Simulation summary

We ran rev-vdW-DF2 on an adlayer of EtCp on Rh(111) (1.57 nm² cell) (remark: not checked against measurements; a forced packing, past saturation) and found that its average formation energy per adsorbate at a coverage of 3.8 nm⁻², relative to gas-phase CH₄ and H₂ is 5.92 eV.